- Ti(CH3)2 adsorbed on N/Ti-terminated TiN(100): rev-vdW-DF2 nearest surface N distance from adsorbate Ti 1.88 Å, shortest Ti(adsorbate)–Ti(surface) bond length 2.89 Å, nearest surface Ti distance from adsorbate C 2.42 Å, Ti-C bond length of the adsorbed species 2.10 Å, largest C-H bond length inside the adsorbate 1.13 Å
- SiN on Ir(211): rev-vdW-DF2 (remark: this method missed its lab check) formation energy referenced to gas-phase NH3, SiH4 and H2 -1.67 eV